Task: estimate the PBEsol+DMFT result for Li2BaTiO4 [I-42m, No. 121].
Answer: theoretical energy gap 5.7 eV